DFT results

GeSi5 [P-3m1, trigonal], antimony-for-germanium substitution, 1 of 6 replaced by TPSS (remark: doubtful: it includes the strain energy of another functional's geometry) → energy of substitution 1.17 eV
In4TeSe2S [P3m1], Sb substituting for Se (site 2 of 2), 1 in 8 by PBE+D3(BJ) → energy of substitution 1.85 eV
Heusler GaMnCo2 [Fm-3m, cubic], zinc-for-gallium substitution, 1 of 8 replaced by PBE → energy of substitution 0.92 eV
GaBN2 [P3m1, trigonal], tin-for-gallium substitution (site 1 of 3), 1 of 12 replaced by r2SCAN → energy of substitution 4.90 eV
Al2In2Na3K [P-4m2, tetragonal], lead-for-indium substitution (site 2 of 2), 1 of 8 replaced by PBE+D3 → energy of substitution 0.17 eV
PbSiC2 [R3m, rhombohedral], indium-for-lead substitution, at a (0001) biaxial strain of -1% (ordered structure's axes), site fraction 1/7 by PW91 (remark: doubtful: it includes the strain energy of another functional's geometry) → energy of substitution -0.90 eV
NiPtIr2Si4 [Pm, monoclinic], ruthenium-for-iridium substitution (next to 2 Ir, 2 Ni and 6 Si), 1 of 8 replaced by PET-OMAD-S (machine-learned potential) → energy of substitution 0.29 eV
ordered Ge1.5Si1.5N4 [Pm, monoclinic], bismuth-for-germanium substitution (site 3 of 3), 1 of 6 replaced by WC (remark: doubtful: it includes the strain energy of another functional's geometry) → energy of substitution 5.66 eV
ordered AlP0.5As0.5 [Cm, monoclinic], cadmium-for-aluminum substitution (next to 1 As and 3 P), -3.6% biaxial strain in the (11-20) plane (cubic {110}), 1 in 18 substituted by PBEsol → energy of substitution 1.79 eV
SnSSe [P3m1, trigonal], arsenic-for-selenium substitution (site 2 of 3), 1 of 12 replaced by PBE+D3(BJ) → energy of substitution 1.46 eV
Co4LaTb [F-43m, cubic], yttrium-for-terbium substitution, 1 of 4 replaced by PBEsol → energy of substitution 0.24 eV
Al5GaN6 [R3, rhombohedral], silicon-for-aluminum substitution (site 3 of 3), 1 of 20 replaced by r2SCAN (remark: doubtful: it includes the strain energy of another functional's geometry) → energy of substitution 3.49 eV
Hf5C2N3 [C2/m, monoclinic], boron-for-nitrogen substitution (site 2 of 2), 1 of 9 replaced by SevenNet-0 (machine-learned potential) → energy of substitution 2.74 eV
α-cristobalite SiO2 [P41212], Ge substituting for Si, 1 in 8 by PBE → energy of substitution 3.73 eV
Au5Sn [R32], Al substituting for Sn, 1 in 4 by LDA (remark: doubtful) → energy of substitution -0.62 eV
ordered In0.75Ga0.25S [P3m1, trigonal], cadmium-for-indium substitution (site 1 of 3), 1 of 12 replaced by PBE+D3(BJ) (remark: doubtful) → energy of substitution 0.95 eV
VZrF6 [I4/mmm, tetragonal], molybdenum-for-vanadium substitution, 1 of 4 replaced by PBEsol → energy of substitution 4.01 eV
MoVB4 [Pmmm, orthorhombic], tungsten-for-vanadium substitution, 1 of 4 replaced by PBE (remark: doubtful: it includes the strain energy of another functional's geometry) → energy of substitution 1.85 eV
Zr3CN [R3c, rhombohedral], selenium-for-nitrogen substitution, 1 of 6 replaced by r2SCAN (remark: doubtful: it includes the strain energy of another functional's geometry) → energy of substitution 2.36 eV
In2GaAl2As5 [Cm], Se substituting for As (next to 1 Al and 3 In), 1 in 15 by vdW-DF-cx → energy of substitution 0.00 eV
ordered Hf0.5Ti0.5Si [Pmc21, orthorhombic], vanadium-for-titanium substitution, 1 of 8 replaced by r²SCAN+rVV10 (remark: doubtful: it includes the strain energy of another functional's geometry) → energy of substitution 1.09 eV
TiZrS3Se [P3m1, trigonal], arsenic-for-sulfur substitution (site 2 of 3), 1 of 12 replaced by r²SCAN+D3(BJ) → energy of substitution 2.68 eV
NiCo2RuSi8 [P4/mmm, tetragonal], gold-for-cobalt substitution, 1 of 4 replaced by PBEsol → energy of substitution 1.79 eV
HgKAs [P63/mmc, hexagonal], gallium-for-mercury substitution, 1 of 8 replaced by LDA (remark: doubtful: it includes the strain energy of another functional's geometry) → energy of substitution 0.31 eV
HfSn3O8 [Pmmm], Pd substituting for Sn (site 2 of 3), 1 in 6 by r2SCAN (remark: doubtful) → energy of substitution 4.57 eV
ordered Ge0.7Si0.3 [Cm, monoclinic], indium-for-silicon substitution (site 3 of 3), 1 of 9 replaced by r2SCAN (remark: doubtful: it includes the strain energy of another functional's geometry) → energy of substitution 0.55 eV
Nb2LiNaO6 [R3, rhombohedral], fluorine-for-oxygen substitution (4-fold site), 1 of 24 replaced by SevenNet-0+D3(BJ) (machine-learned potential) → energy of substitution -0.77 eV
wurtzite aluminium nitride, oxygen-for-nitrogen substitution, 1-in-18 doping, with +0.75% equibiaxial strain parallel to (0001) by PBEsol → energy of substitution 0.21 eV
rhombohedral elemental antimony [R-3m, rhombohedral], substitutional lead atom, 1 of 32 replaced by LAK (remark: doubtful: it includes the strain energy of another functional's geometry) → energy of substitution 0.14 eV
vysotskite (palladium monosulfide) [P42/m, tetragonal], selenium-for-sulfur substitution, 1 of 16 replaced by SCAN (remark: doubtful: it includes the strain energy of another functional's geometry) → energy of substitution 0.30 eV
ZnSiPAs [R3m], Bi substituting for Zn, 1 in 7 by LDA (remark: doubtful: it includes the strain energy of another functional's geometry) → energy of substitution 2.11 eV
AlAuNi2Sb2 [R3m, rhombohedral], tin-for-antimony substitution (4-fold site), 1 of 8 replaced by PBEsol → energy of substitution -0.05 eV